Calculated properties

Formula; Space group; System; Method; Substitution energy [eV]
Sr2Au4ZnSi3; C222; Al substituting for Si (5-fold site), 1 in 9; DFT (PBEsol); -0.22